Calculated properties

At the DFT (PBEsol) level, Al substituting for Cu in B2 PdCu (Pm-3m) (1 in 16) shows a D(E) averaged from about 0.4 eV below to about 0.4 eV above E_F of 0.721 states/eV per atom.

At the rVV10 level, substitutional tin on the arsenic site in tetragonal Pt5ZrAs (P4/mmm) (substitution level 1/4) shows a D(E) averaged from about 0.4 eV below to about 0.4 eV above E_F of 0.414 states/eV per atom.

At the HSE12s level, substitutional palladium on the nickel site (site 3 of 5) in tetragonal Ni9Co3Fe4 (P-4m2) (11.1% Pd doping) (remark: doubtful: the cell isn't fully relaxed) shows a D(E) averaged from about 0.4 eV below to about 0.4 eV above E_F of 0.291 states/eV per atom, a spin polarization near the Fermi level of -18.71 %, a net spin magnetisation per cell of 27.97 μB and a maximum local spin moment of 3.611 μB.

According to DFT (r2SCAN), ScPdCu2Ni2 (Imm2) has a D(E) averaged from about 0.4 eV below to about 0.4 eV above E_F of 0.742 states/eV per atom and a ScPdNi4–ScPdCu4 mixing energy (F-43m endmembers as reference) of -11.79 meV/atom.

According to DFT (r2SCAN), Si5Ge3SnC (Cm) has a D(E) averaged from about 0.4 eV below to about 0.4 eV above E_F of 0.061 states/eV per atom and a Si5Ge3Sn2–Si5Ge3C2 mixing energy (Cm endmembers as reference) of 93.71 meV/atom.

At the DFT (PBEsol) level, substitutional indium on the gold site in tetragonal AuIrHf4 (P4/mmm) (11.1% In doping) shows a D(E) averaged from about 0.4 eV below to about 0.4 eV above E_F of 0.585 states/eV per atom.

At the hybrid DFT (HSE06) level, a neutral indium vacancy defect (site 2 of 3) in tetragonal GaIn8Ca2 (P4/mmm) (33-atom supercell) shows a D(E) averaged from about 0.4 eV below to about 0.4 eV above E_F of 0.412 states/eV per atom.

According to HSE03, tetragonal CoRu3Sc4 (I4/mmm) has a D(E) averaged from about 0.4 eV below to about 0.4 eV above E_F of 0.508 states/eV per atom.

At the rev-vdW-DF2 level, substitutional indium on the tin site (next to 3 Ge and 1 Si) in monoclinic SnGe4Si (Pm) (substitution level 1/4) shows a D(E) averaged from about 0.4 eV below to about 0.4 eV above E_F of 0.128 states/eV per atom.

At the DFT (PBEsol) level, In substituting for Sn (12-fold site) in Y2Sn3Sb (I41/amd) (1 in 12) shows a D(E) averaged from about 0.4 eV below to about 0.4 eV above E_F of 0.408 states/eV per atom.

At the HSEsol level, substitutional tungsten on the tantalum site (site 2 of 3) in monoclinic NbTa6N7 (Pm) (substitution level 1/12) shows a D(E) averaged from about 0.4 eV below to about 0.4 eV above E_F of 0.074 states/eV per atom.

According to DFT (PBEsol), substitutional lithium on the silver site (6-fold site) in rhombohedral Ag3Zr3S8 (R-3m) (substitution level 1/6) has a D(E) averaged from about 0.4 eV below to about 0.4 eV above E_F of 0.218 states/eV per atom.

According to hybrid DFT (HSE06), a neutral magnesium vacancy defect (next to 4 Mg and 4 Pt) in triclinic Pt2Mg5 (P-1) (28-atom supercell) has a D(E) averaged from about 0.4 eV below to about 0.4 eV above E_F of 0.311 states/eV per atom.

According to vdW-DF2, Au substituting for Zn in Ti3WZn2 (P4/mmm) (1 in 8) has a D(E) averaged from about 0.4 eV below to about 0.4 eV above E_F of 0.922 states/eV per atom.

According to DFT (PBEsol), substitutional gold on the copper site (site 1 of 2) in hexagonal Cu3Co11 (P-6m2) (16.7% Au doping) has a D(E) averaged from about 0.4 eV below to about 0.4 eV above E_F of 0.969 states/eV per atom, a spin polarization near the Fermi level of -49.62 %, a net spin magnetisation per cell of 34.28 μB and a maximum local spin moment of 1.685 μB.

At the hybrid DFT (HSE06) level, substitutional lithium on the gold site (12-fold site) in tetragonal BiAu5Mg (P4/mmm) (substitution level 1/20) shows a D(E) averaged from about 0.4 eV below to about 0.4 eV above E_F of 0.303 states/eV per atom.

At the HISS level, substitutional phosphorus on the boron site in cubic Ga2Co21B6 (Fm-3m) (substitution level 1/6) (remark: doubtful: the cells may be in different spin or electronic states, so their differences needn't come from the stated change) shows a D(E) averaged from about 0.4 eV below to about 0.4 eV above E_F of 0.200 states/eV per atom, a spin polarization near the Fermi level of -17.92 %, a net spin magnetisation per cell of 33.85 μB and a maximum local spin moment of 2.014 μB.

At the DFT (PBEsol) level, La2Pd6SnGe (C2/m) shows a D(E) averaged from about 0.4 eV below to about 0.4 eV above E_F of 0.514 states/eV per atom, a shear modulus (VRH average) of 24.39 GPa, an E_VRH of 65.82 GPa, a highest phonon frequency at q = 0 for the cell used in the calculation of 282.7 cm-1, a LaPd3Ge–LaPd3Sn mixing energy (Imma endmembers as reference) of 6.598 meV/atom and a Voigt-Reuss-Hill Poisson ratio ν_VRH of 0.349.

At the DFT (r2SCAN) level, a neutral antimony vacancy defect (4-fold site) in tetragonal ZnPd4Ca2Sb3 (P-4m2) (30-atom supercell) shows a D(E) averaged from about 0.4 eV below to about 0.4 eV above E_F of 0.491 states/eV per atom.

At the DFT (PBEsol) level, substitutional gallium on the tin site in trigonal SnInSb (P3m1) (11.1% Ga doping) shows a D(E) averaged from about 0.4 eV below to about 0.4 eV above E_F of 0.451 states/eV per atom.

According to vdW-DF2, a neutral lanthanum vacancy defect in monoclinic Al7Ag2La2Sr (C2/m) (36-atom supercell) has a D(E) averaged from about 0.4 eV below to about 0.4 eV above E_F of 0.443 states/eV per atom.

According to DFT (PBEsol), substitutional aluminum on the gallium site (site 3 of 3) in orthorhombic Ga8AgMg2 (Cmmm) (substitution level 1/24) has a D(E) averaged from about 0.4 eV below to about 0.4 eV above E_F of 0.357 states/eV per atom.

According to hybrid DFT (HSE06), a neutral tantalum-on-niobium antisite defect in monoclinic Nb2Ta4HfC7 (C2/m) (28-atom supercell) has a D(E) averaged from about 0.4 eV below to about 0.4 eV above E_F of 0.251 states/eV per atom.

According to DFT (r2SCAN), triclinic RuHf6S (P-1) has a D(E) averaged from about 0.4 eV below to about 0.4 eV above E_F of 0.574 states/eV per atom.

According to hybrid DFT (HSE06), a neutral As interstitial in La2Ir4GeAs3 (P-4m2) (30-atom cell) has a D(E) averaged from about 0.4 eV below to about 0.4 eV above E_F of 0.363 states/eV per atom.

According to r2SCAN+D3(BJ), I substituting for Se in NbMoS3Se (P1) (1 in 6) has a D(E) averaged from about 0.4 eV below to about 0.4 eV above E_F of 0.459 states/eV per atom.

At the DFT (PBEsol) level, substitutional cadmium on the magnesium site in trigonal ZnYMg (P31m) (substitution level 1/9) shows a D(E) averaged from about 0.4 eV below to about 0.4 eV above E_F of 0.723 states/eV per atom.

According to HSE12s, substitutional platinum on the nickel site (next to 8 Ni and 4 Si) in tetragonal Ni6VSi (P4/mmm) (4.17% Pt doping) (remark: doubtful: the average over energy may be far from the value at the Fermi level itself, and can even change the other way) has a D(E) averaged from about 0.4 eV below to about 0.4 eV above E_F of 0.450 states/eV per atom.

According to rMGGAC, substitutional rhenium on the silicon site (site 2 of 2) in trigonal dipalladium silicide (P31m) (substitution level 1/9) has a D(E) averaged from about 0.4 eV below to about 0.4 eV above E_F of 0.316 states/eV per atom.

According to DFT (PBEsol), a neutral Ru vacancy in ZrRuPdGa (I-4m2) (32-atom cell) has a D(E) averaged from about 0.4 eV below to about 0.4 eV above E_F of 0.411 states/eV per atom.

According to r2SCAN+SOC, a neutral boron vacancy defect in trigonal TaTi2B6 (P-31m) (27-atom supercell) has a D(E) averaged from about 0.4 eV below to about 0.4 eV above E_F of 0.149 states/eV per atom.

At the SCAN+rVV10 level, substitutional cadmium on the gold site (site 4 of 5) in tetragonal InAu12Mg3 (P4/mmm) (substitution level 1/24) shows a D(E) averaged from about 0.4 eV below to about 0.4 eV above E_F of 0.318 states/eV per atom.